Within RPBE on rescaled r2SCAN geometries, (111) cleavage through a layer of substitutional Cr on Rh sites in Rh [Fm-3m, cubic] (4.0 Cr atoms/nm² (1 per 4 primitive surface cells), charge-neutral supercell, cleaved between atomic layers 2.19 Å apart) (remark: not checked against measurements) is found to have a rigid ΔW_sep per Cr atom (doped minus pure crystal) of 0.26 eV, an ideal cleavage strength (rigid separation, estimated at the opening where the r2SCAN stress peaks) of 30.0 GPa and an estimated change in peak cohesive stress (σ_max − σ_max,pure)/σ_max,pure at the r2SCAN peak-traction opening of 0.7 %.